At the DFT-r2SCAN level, Sc3Co3Zn8 [Immm] shows a mean Bader basin volume (Sc) of 11.7 Å³, a mean Bader basin volume (Co) of 13.9 Å³ and a mean Bader basin volume (Zn) of 17.0 Å³.
At the DFT-r2SCAN level, YCm₃(PO₄)₄ [Cm, monoclinic] shows an effective density of valence states at 300 K of 7.4e+20 per cm³, a distance to the next valence band of its spin of 0.00 eV and a distance to the valence top of the other spin of 0.22 eV.
At the r²SCAN+U level, sodium manganese silicate [Pc, monoclinic] shows an elastic constant (C11) of 116 GPa, an elastic constant (C12) of 45.9 GPa, an elastic constant (C13) of 61.7 GPa, an elastic constant (C22) of 119 GPa, an elastic constant (C23) of 73.8 GPa and an elastic constant (C33) of 114 GPa.
According to r²SCAN shifted to the HSE06 gap, Zr₃PrF₁₅ [R3m, rhombohedral] (remark: 4f levels left out) has an onset of direct absorption at 1 per μm of 8.35 eV, a calculated onset above band gap of 0.04 eV, an onset of direct absorption at 10 per μm of 8.53 eV, a direct absorption at 589 nm of 0.00 per μm and an efficiency of an ideal solar cell 0.5 μm thick by direct absorption of 0.0 %.
At the DFT-r2SCAN level, AlGa₃Rh₂Sc₂ [Cm, monoclinic] shows a reflectance (450 nm) of 46 %, a reflectance (550 nm) of 49 %, a reflectance (633 nm) of 55 % and a reflectance (650 nm) of 56 %.
At the DFT-r2SCAN level, Al₃AuFe₂ [P4/mmm, tetragonal] shows a permittivity at 633 nm (ε1) of -3.7 and a permittivity at 633 nm (ε2) of 21.
At the DFT-r2SCAN level, TbPmK₂O₄ [P2/m, monoclinic] (remark: 4f levels left out) shows an energy above hull of 5 meV/atom and a density of 5.51 g/cm³.
According to DFT-r2SCAN, CuPt₂Sc [I4/mmm, tetragonal] has a mean Bader charge (Sc) of 1.68 e, a mean Bader charge (Pt) of -0.91 e and a mean Bader charge (Cu) of 0.13 e.
According to r²SCAN+rVV10, Cd₃HgAs₂Br₂ [Pmma, orthorhombic] has an energy above hull of 26 meV/atom, a cohesive energy of 2.18 eV/atom, a density of 5.91 g/cm³ and a formation energy with spin-orbit coupling of -0.449 eV/atom.
According to r²SCAN+rVV10, Ni₂CuSe₃ [P2₁/m, monoclinic] has a mean Bader basin volume (Cu) of 11.9 Å³, a mean Bader basin volume (Ni) of 11.0 Å³ and a mean Bader basin volume (Se) of 24.2 Å³.
According to DFT-HSE06, Al2Te3 [Cc] has a calculated band gap of 2.2 eV. In experiments on Al2Te3 (phase not stated), the band gap is 2.4 eV.
According to r²SCAN+rVV10 shifted to the HSE06 gap, Ga₂HgTeS₃ [P1, triclinic] has a refractive index at 589 nm (at 61° from b) of 2.83, a refractive index at 589 nm (at 14° from c) of 2.92 and a refractive index at 589 nm (at 39° from a) of 3.00.
According to DFT-r2SCAN, Pt₃Si₄ [C2/m, monoclinic] has a mean Bader basin volume (Pt) of 22.1 Å³ and a mean Bader basin volume (Si) of 11.4 Å³.
At the r²SCAN+rVV10 level, titanium monotelluride [P4/nmm, tetragonal] shows a nearest neighbours (Ti–Te) of 2.81 Å.
At the DFT-r2SCAN level, Al₅Co₆Nb [Cmmm, orthorhombic] shows a plasma frequency of 3.72 eV, a rms Fermi velocity of 4.31 ×10⁵ m/s, a resistivity times mean free path of 16.9 ×10⁻¹⁶ Ω m², a lowest plasma frequency of 1.53 eV, a highest plasma frequency of 4.55 eV and a resistivity times mean free path along best axis of 11.8 ×10⁻¹⁶ Ω m².
At the DFT-r2SCAN level, Nb₁₀Ge₆N [P-31m, trigonal] shows a field gradient Vzz (Ge) of 9.69 ×10²¹ V/m², a field gradient's asymmetry (Ge) of 0.83, a quadrupole coupling size (Ge) of 45.9 MHz, a highest NQR line (Ge) of 7.20 MHz, a field gradient Vzz (N) of -0.09 ×10²¹ V/m² and a field gradient's asymmetry (N) of 0.00.
According to DFT-HSE06, Cs2Mn(SeO4)2·6H2O [P21/c] has a sizes of the largest moments within atomic spheres (Mn) of 4.30 μB.
At the r²SCAN+rVV10 level, Np₂KCs₃Te₆ [C2/m, monoclinic] shows a net magnetic moment of 0.0 μB per atom.
According to r²SCAN+rVV10, C21H12F3NO3 [P-1] has a calculated band gap of 1.6 eV.
According to r²SCAN+rVV10 shifted to the HSE06 gap, C₁₈H₁₄N₄OS [P2₁, monoclinic] has an onset of direct absorption at 1 per μm of 3.45 eV, a calculated onset above band gap of 0.01 eV, an onset of direct absorption at 10 per μm of 3.61 eV, a direct absorption at 589 nm of 0.00 per μm and an efficiency of an ideal solar cell 0.5 μm thick by direct absorption of 1.4 %.
At the DFT-r2SCAN level, AlPtGe [F-43m, cubic] shows a calculated band gap with spin-orbit coupling of 0.00 eV.
According to r²SCAN+rVV10, niobium disulfide [R-3m, rhombohedral] has an absorption of a small sphere in water (400 to 700 nm) of 22 μm²/μm³ and an absorption of a small sphere in water (700 to 1350 nm) of 7.5 μm²/μm³.
At the r²SCAN+rVV10 level, C₁₉H₁₅N₃ [P-1, triclinic] shows an electrons per atom (filled shells, C 2p) of 2.8, a band centre from the valence band top (filled shells, C 2p) of -4.86 eV, an electrons per atom (filled shells, H 1s) of 0.7, a band centre from the valence band top (filled shells, H 1s) of -5.67 eV, an electrons per atom (filled shells, N 2p) of 3.4 and a band centre from the valence band top (filled shells, N 2p) of -4.48 eV.
At the DFT-r2SCAN level, NbTa₂Ge₆ [C222, orthorhombic] shows a resistivity times mean free path along worst axis of 19.2 ×10⁻¹⁶ Ω m².